Formula & Space group & Method & Result \\
\hline
ThMgK2Te4 & P2/m & r²SCAN+rVV10 & DOS effective mass md* of the conduction band 1.3 m₀; effective density of states in the conduction band at 300 K 3.5e+19 cm⁻³; energy separation between the two lowest conduction bands 0.93 eV; valence-band hole effective mass 0.90 m₀; density-of-states mass md* for holes 1.7 m₀; effective density of states in the valence band at 300 K 5.5e+19 cm⁻³ \\
Ba2SeF2 & Fddd & r²SCAN+rVV10 & DOS effective mass md* of the conduction band 0.87 m₀; effective density of states in the conduction band at 300 K 2e+19 cm⁻³; energy separation between the two lowest conduction bands 0.45 eV; valence-band hole effective mass 1.2 m₀; density-of-states mass md* for holes 2.7 m₀; effective density of states in the valence band at 300 K 1.1e+20 cm⁻³ \\
AlBa3N3 & P2_1/c & DFT-r2SCAN & DOS effective mass md* of the conduction band 4.2 m₀; effective density of states in the conduction band at 300 K 2.2e+20 cm⁻³; energy separation between the two lowest conduction bands 0.00 eV; valence-band hole effective mass 1.9 m₀; density-of-states mass md* for holes 3.0 m₀; effective density of states in the valence band at 300 K 1.3e+20 cm⁻³ \\
CoCO3 (cobalt carbonate) & Cmcm & r²SCAN+U & DOS effective mass md* of the conduction band 18 m₀; effective density of states in the conduction band at 300 K 1.9e+21 cm⁻³; spacing of the two lowest conduction bands in the spin channel of the CBM 0.43 eV; valence-band hole effective mass 8.3 m₀; density-of-states mass md* for holes 15 m₀; effective density of states in the valence band at 300 K 1.5e+21 cm⁻³ \\
HfK2Cl8 & C2/m & r²SCAN+rVV10 & DOS effective mass md* of the conduction band 9.8 m₀; effective density of states in the conduction band at 300 K 7.7e+20 cm⁻³; energy separation between the two lowest conduction bands 1.20 eV; valence-band hole effective mass 8.4 m₀; density-of-states mass md* for holes 8.3 m₀; effective density of states in the valence band at 300 K 6e+20 cm⁻³ \\
C12H12BIN2O3 & P-1 & r²SCAN+rVV10 & DOS effective mass md* of the conduction band 3.6 m₀; effective density of states in the conduction band at 300 K 1.7e+20 cm⁻³; energy separation between the two lowest conduction bands 0.02 eV; valence-band hole effective mass 12 m₀; density-of-states mass md* for holes 7.6 m₀; effective density of states in the valence band at 300 K 5.3e+20 cm⁻³ \\
Co3MnP4O16 & Pm & r²SCAN+U & DOS effective mass md* of the conduction band 3.5 m₀; effective density of states in the conduction band at 300 K 1.7e+20 cm⁻³; spacing of the two lowest conduction bands in the spin channel of the CBM 0.23 eV; valence-band hole effective mass 1.7 m₀; density-of-states mass md* for holes 2.1 m₀; effective density of states in the valence band at 300 K 7.9e+19 cm⁻³ \\
Nb2Na2Se3S & P3m1 & DFT-r2SCAN & DOS effective mass md* of the conduction band 2.1 m₀; effective density of states in the conduction band at 300 K 7.8e+19 cm⁻³; energy separation between the two lowest conduction bands 0.50 eV; valence-band hole effective mass 0.72 m₀; density-of-states mass md* for holes 0.72 m₀; effective density of states in the valence band at 300 K 1.5e+19 cm⁻³ \\
UGaBaO5 & C2/c & r²SCAN+U & DOS effective mass md* of the conduction band 6.3 m₀; effective density of states in the conduction band at 300 K 4e+20 cm⁻³; spacing of the two lowest conduction bands in the spin channel of the CBM 0.01 eV; density-of-states mass md* for holes 40 m₀; effective density of states in the valence band at 300 K 6.3e+21 cm⁻³; E(VB) − E(VB−1) in the spin channel of the valence-band maximum 1.16 eV \\
VSrHTeO6 & P2_1/c & DFT-r2SCAN & DOS effective mass md* of the conduction band 8.8 m₀; effective density of states in the conduction band at 300 K 6.5e+20 cm⁻³; energy separation between the two lowest conduction bands 0.00 eV; valence-band hole effective mass 7.3 m₀; density-of-states mass md* for holes 13 m₀; effective density of states in the valence band at 300 K 1.2e+21 cm⁻³ \\
BiNaK2Br6 & P2_1/c & r²SCAN+rVV10 & DOS effective mass md* of the conduction band 1.1 m₀; effective density of states in the conduction band at 300 K 3.1e+19 cm⁻³; energy separation between the two lowest conduction bands 0.03 eV; valence-band hole effective mass 12 m₀; density-of-states mass md* for holes 13 m₀; effective density of states in the valence band at 300 K 1.2e+21 cm⁻³ \\
CoNiTlCl6 & P312 & r²SCAN+U+rVV10 & DOS effective mass md* of the conduction band 6.1 m₀; effective density of states in the conduction band at 300 K 3.8e+20 cm⁻³; spacing of the two lowest conduction bands in the spin channel of the CBM 0.02 eV; separation between the spin-up and spin-down conduction band minima 0.00 eV; valence-band hole effective mass 1.2 m₀; density-of-states mass md* for holes 1.1 m₀ \\
C9H11FN6O2 & P-1 & r²SCAN+rVV10 & DOS effective mass md* of the conduction band 4.3 m₀; effective density of states in the conduction band at 300 K 2.3e+20 cm⁻³; energy separation between the two lowest conduction bands 0.00 eV; valence-band hole effective mass 14 m₀; density-of-states mass md* for holes 9.5 m₀; effective density of states in the valence band at 300 K 7.3e+20 cm⁻³ \\
TlCuTcF6 & P312 & DFT-r2SCAN & DOS effective mass md* of the conduction band 10 m₀; effective density of states in the conduction band at 300 K 8e+20 cm⁻³; spacing of the two lowest conduction bands in the spin channel of the CBM 0.04 eV; separation between the spin-up and spin-down conduction band minima 0.97 eV; density-of-states mass md* for holes 29 m₀; effective density of states in the valence band at 300 K 3.9e+21 cm⁻³ \\
NpMnLi2O6 & R3 & DFT-r2SCAN & DOS effective mass md* of the conduction band 2.8 m₀; effective density of states in the conduction band at 300 K 1.2e+20 cm⁻³; spacing of the two lowest conduction bands in the spin channel of the CBM 0.31 eV; separation between the spin-up and spin-down conduction band minima 0.50 eV; density-of-states mass md* for holes 15 m₀; effective density of states in the valence band at 300 K 1.5e+21 cm⁻³ \\
CaAgAsO4 & I-4 & DFT-r2SCAN & DOS effective mass md* of the conduction band 0.50 m₀; effective density of states in the conduction band at 300 K 8.9e+18 cm⁻³; energy separation between the two lowest conduction bands 4.00 eV; valence-band hole effective mass 6.4 m₀; density-of-states mass md* for holes 5.5 m₀; effective density of states in the valence band at 300 K 3.3e+20 cm⁻³ \\
Co3Ni2Te3O16 & Cm & r²SCAN+U & DOS effective mass md* of the conduction band 1.3 m₀; effective density of states in the conduction band at 300 K 3.7e+19 cm⁻³; spacing of the two lowest conduction bands in the spin channel of the CBM 0.49 eV; separation between the spin-up and spin-down conduction band minima 0.29 eV; valence-band hole effective mass 4.2 m₀; density-of-states mass md* for holes 9.0 m₀ \\
SnCaSe3 & R-3 & r²SCAN+rVV10 & DOS effective mass md* of the conduction band 0.20 m₀; effective density of states in the conduction band at 300 K 2.2e+18 cm⁻³; energy separation between the two lowest conduction bands 0.81 eV; valence-band hole effective mass 1.0 m₀; density-of-states mass md* for holes 4.6 m₀; effective density of states in the valence band at 300 K 2.5e+20 cm⁻³ \\
K3BS3 & P21/c & r²SCAN+rVV10 & DOS effective mass md* of the conduction band 7.2 m₀; effective density of states in the conduction band at 300 K 4.9e+20 cm⁻³; energy separation between the two lowest conduction bands 0.00 eV; valence-band hole effective mass 2.9 m₀; density-of-states mass md* for holes 3.2 m₀; effective density of states in the valence band at 300 K 1.5e+20 cm⁻³ \\
C14H14BrNO5 & P2_1 & r²SCAN+rVV10 & DOS effective mass md* of the conduction band 12 m₀; effective density of states in the conduction band at 300 K 1e+21 cm⁻³; energy separation between the two lowest conduction bands 0.01 eV; valence-band hole effective mass 3.3 m₀; density-of-states mass md* for holes 6.0 m₀; effective density of states in the valence band at 300 K 3.7e+20 cm⁻³ \\
MnCuF6 & R-3 & r²SCAN+U & DOS effective mass md* of the conduction band 5.1 m₀; effective density of states in the conduction band at 300 K 2.9e+20 cm⁻³; spacing of the two lowest conduction bands in the spin channel of the CBM 0.01 eV; valence-band hole effective mass 2.1 m₀; density-of-states mass md* for holes 4.1 m₀; effective density of states in the valence band at 300 K 2.1e+20 cm⁻³ \\
Co2ZnS4 & Fd-3m & DFT-r2SCAN & DOS effective mass md* of the conduction band 3.5 m₀; effective density of states in the conduction band at 300 K 1.7e+20 cm⁻³; energy separation between the two lowest conduction bands 0.00 eV; valence-band hole effective mass 3.3 m₀; density-of-states mass md* for holes 15 m₀; effective density of states in the valence band at 300 K 1.5e+21 cm⁻³ \\
Pd2BaSe4 & P2_1/m & r²SCAN+rVV10 & DOS effective mass md* of the conduction band 0.81 m₀; effective density of states in the conduction band at 300 K 1.8e+19 cm⁻³; energy separation between the two lowest conduction bands 0.92 eV; valence-band hole effective mass 1.3 m₀; density-of-states mass md* for holes 1.8 m₀; effective density of states in the valence band at 300 K 6.1e+19 cm⁻³ \\
PuBrCl3 & Cmcm & r²SCAN+rVV10 & DOS effective mass md* of the conduction band 3.9 m₀; effective density of states in the conduction band at 300 K 1.9e+20 cm⁻³; spacing of the two lowest conduction bands in the spin channel of the CBM 0.00 eV; separation between the spin-up and spin-down conduction band minima 1.31 eV; valence-band hole effective mass 3.4 m₀; density-of-states mass md* for holes 4.2 m₀ \\